| crystal | symmetry | system | theory | mean atomic volume [Å³/atom] |
|---|---|---|---|---|
| In3SnO6 | R-3, #148 | ISPIN = 1 | DFT (r2SCAN) | 13.5 |
| Ti2VO4 | C2/m, #12 | - | r2SCAN+U | 11.2 |